First-principles data

* amorphous SiO2 with 4.1 OH per nm², reaction C5H9O2* + H2O → tBuCOOH + OH* at a full inhibitor layer of pivalic acid (bound by tBuCOOH + OH* → C5H9O2* + H2O; 2.8 per nm²), 1.45 nm² cell: HSE06-D3(BJ)//r2SCAN+rVV10 (remark: r2SCAN+rVV10 missed its lab check on layers' densities and losses; a higher saddle may lie on the way; one patch of a glass that a learned potential made; the slab has a lower form) reaction barrier from the adsorbed state 0.80 eV, apparent activation energy relative to the separated reactants 0.34 eV
* otherwise H-covered Si(001)-2×1 with rebonded SB steps, reaction SiH2Cl* + H* → SiH2* + HCl(g) (elimination from an adsorbed fragment; the group's Cl leaves with the other site's H, and its Si atom bonds to that site) at two neighbouring rebonded atoms at a step's foot (Si-SiH2Cl and Si-H), 4.73 nm² cell: ωB97M-V//r2SCAN+rVV10 (remark: not checked against measurements) activation energy barrier (E_a) 3.12 eV, reverse barrier from the adsorbed products 1.11 eV